At the TM level, monoclinic Si₆S₅ (space group C2/m) shows an electronic density of states near the Fermi level (within about 0.4 eV) of 0.312 states/eV per atom.
At the SCAN level, trigonal tungsten molybdenum nitride (W₅MoN₆) (space group P3m1) shows an electronic density of states near the Fermi level (within about 0.4 eV) of 0.645 states/eV per atom.